OH-terminated α-cristobalite SiO2(101) with 4.9 OH nm⁻² as single silanols, reaction O-SiH2(NEt2)* + H2 → O-SiH3* + HNEt2 (co-reactant's ligand exchange; following O-H* + SiH2(NEt2)2 → O-SiH2(NEt2)* + HNEt2; the grafted Si is bonded to one O of the surface), periodic cell with a 1.63 nm² cross section
functional: HSE06-D3(BJ)//r2SCAN+rVV10
lowest unoccupied orbital energy of the slab on the vacuum scale after the step, once any gaseous product has left: -1.29 eV

TaN (P-62m), Cu migration by the vacancy mechanism, on Ta's site, paired with a vacancy of Ta, rich limits set by the pure elements or spontaneous vacancies, ignoring other compounds
functional: r²SCAN
remark: this method missed its lab check; may not be converged with the cell's size; diffusion in real samples may be far faster
Ta-rich activation energy for diffusion via equilibrium vacancies: 6.62 eV
N-rich activation energy for diffusion via equilibrium vacancies: 3.92 eV

diamond cubic elemental silicon, Te_Si-B_Si pair, spin-polarized, total moment 0 μB at charge state +1 and 1 μB at charge state 0
functional: HISS
remark: depends on the cell's size
total mass-weighted distortion ΔQ (+1/0): 0.34 amu^½ Å
largest single-atom relaxation between charge states +1 and 0: 0.03 Å

amorphous In-Zn-O with In:Zn = 1:2, O atom (bonded to 1 In and 3 Zn; 3.76 Å from the defect) at interstitial H (charge +1; as a hydroxyl; nearest metals Zn at 2.3 Å, In at 2.5 Å, In at 2.6 Å, In at 2.8 Å and In at 2.9 Å)
functional: r²SCAN
remark: such values missed their lab check; a learned potential made the glass; the sign means little, as η is near 1
electric quadrupole coupling constant C_Q of the O-17 nucleus: 2.52 MHz
asymmetry parameter η of the electric field gradient tensor: 0.90

amorphous In-Zn-O with In:Zn = 5:1, O atom (bonded to 3 In; 2.86 Å from the defect) at an O vacancy (charge +2; the missing O was bonded to 3 In; nearest metals In at 2.5 Å, In at 2.6 Å, In at 2.6 Å, In at 3.4 Å and In at 3.4 Å)
functional: LAK on r2SCAN geometries
remark: such values missed their lab check; a learned potential made the glass
electric quadrupole coupling constant C_Q of the O-17 nucleus: 5.00 MHz

hexagonal La2O3 (P-3m1), Ir on La's site
functional: r2SCAN with HSE06 band edges
remark: a further charge may be stable
lowest thermodynamically stable charge state: -4 e

single adatom of W on Ta(110) with one quarter of its top-layer sites taken by Ge
functional: RPBE
remark: the same calculation in r2SCAN+rVV10 missed its lab check on metal adatoms; a lower site may have been missed; the adatom is metastable, as it's lower once it enters or rearranges the surface; the clean slab's structure differs between functionals; the added element's arrangement is assumed
adatom adsorption energy E_ads (gas-phase atom as zero, negative if bound): -6.050 eV

wurtzite zinc monoxide, N_O-Ag_Zn pair, charge 0, spin 1, about C1 symmetry, nucleus: O with 3 Zn at 1.95 to 1.96 Å and 1 Ag at 2.15 Å, 3.57 Å from the atom with the most spin
functional: r2SCAN on HSE06 geometries
remark: the ground state is unsure; in a test radical the isotropic part was over 25% off the all-electron value
¹⁷O isotropic hyperfine coupling constant: -14.4 MHz
axial component of the ¹⁷O hyperfine tensor, (A∥ − A_iso)/2: -8.70 MHz

O interstitial defect in the vicinity of the orthorhombic HfO2(100)/a-SiO2 interface, 0.5 Å into the amorphous SiO2 from interface 1, bonded to 1 Hf + 1 O at charge +1, bonded to 1 Hf + 1 Si at charge -2, Fermi level at the VBM of orthorhombic HfO2, against O2 molecules
functional: r²SCAN
remark: one site in one model; not checked against measurements
ΔEf, charge state +1: -0.13 eV
ΔEf, charge state 0: 1.13 eV
ΔEf, charge state -1: 2.59 eV
ΔEf, charge state -2: 3.40 eV

amorphous 2:1:3 indium-gallium-zinc oxide, O atom (of a hydroxyl; neighbours Zn at 1.93 Å (which has 5 O), In at 2.10 Å (6 O); H at 0.973 Å; 0.97 Å from the defect) at interstitial H (charge +1; as a hydroxyl; nearest metals Zn at 2.6 Å, Ga at 2.8 Å, In at 2.8 Å, In at 2.8 Å and Ga at 2.9 Å)
functional: HSE06 ΔSCF on r2SCAN geometries
remark: a learned potential made the glass; includes a lasting rearrangement of the glass; without the cell's charged background, about 0.2 eV higher per unit of positive charge
O 1s core-level binding energy shift relative to the O average in the defect-free film: 0.51 eV

gas-phase reaction between SiH(CH3)3 and CF3 yielding SiH(CH2)(CH3)2 and CHF3 by abstraction
functional: ωB97X-D3(BJ)
entropy of activation at 298 K and 1 bar (doublet pathway, from separated reactants): -144.9 J/(mol K)
vibrational zero-point component of Δ‡H on the doublet PES referenced to the separated reactants: -10.9 kJ mol⁻¹

GaP (gallium monophosphide) (F-43m), (111)-oriented surface, relaxed 1×1 slab with Ga and P terminations, thickness 18.9 Å, interlayer spacing at the cut 2.36 Å, Ga-terminated side, P at a depth of 0.71 Å from the outermost atom
functional: r²SCAN
remark: may depend on the slab's thickness
outward displacement from the ideal bulk position: 0.04 Å
in-plane displacement from the bulk position: 0.00 Å
Bader charge: -0.88 e
closest P-Ga contact: 2.335 Å
local magnetic moment: 0.02 μ_B

Ga2O3 with an amorphous structure, Ga atom (bonded to 5 O; 2.10 Å from the defect) at an O vacancy (charge +2; the missing O was bonded to 4 Ga; nearest metals Ga at 2.1 Å, Ga at 2.1 Å, Ga at 2.3 Å, Ga at 2.4 Å and Ga at 3.1 Å)
functional: LAK on r2SCAN geometries
remark: such values missed their lab check; a learned potential made the glass
nuclear quadrupole coupling constant C_Q of ⁷¹Ga: 18.8 MHz

amorphous 10:1:1 indium-gallium-zinc oxide, O atom (bonded to 3 In; 2.44 Å from the defect) at an O vacancy (charge 0; the missing O was bonded to 2 In, 1 Ga and 1 Zn; nearest metals In at 1.4 Å, Ga at 1.7 Å, In at 2.5 Å, Zn at 2.6 Å and In at 3.5 Å)
functional: HSE06 on r2SCAN geometries
remark: such values missed their lab check; a learned potential made the glass
electric quadrupole coupling constant C_Q of the O-17 nucleus: 5.00 MHz

F diffusion along the coincidence interface of Rh(111) with N-terminated wurtzite AlN(000-1), 4:3 coincidence cell, rotation angle 30°, AlN strained by -0.1% and -0.1%
functional: PBEsol
remark: the same calculation in r2SCAN missed its lab check; an idealized interface
segregation energy referenced to the solute's lowest-energy site in bulk Rh (negative values favor segregation): -1.87 eV

a-InGaZnO4 with OH coverage of 6.9 nm⁻², surface O atom (bonded to Zn and Ga, and to Sn of the adsorbate; 0.5 Å below the adsorbate-free surface's top heavy atom) beside the adsorbed product of the step O-Sn(iPr)(NMe2)2* + H2O → O-Sn(iPr)(NMe2)(OH)* + HNMe2 (earlier: Sn(iPr)(NMe2)3 binds at O-H and loses NMe2 as HNMe2), at a coverage of 0.86/nm²
functional: r2SCAN on r2SCAN+rVV10 geometries
remark: one small patch, and a learned potential made the glass; the surface is metastable, as it has a lower form; the product may have lower forms
initial-state Bader charge of O (no core hole): -1.27 e
q_Bader(O) with the core hole (hole charge included): -0.79 e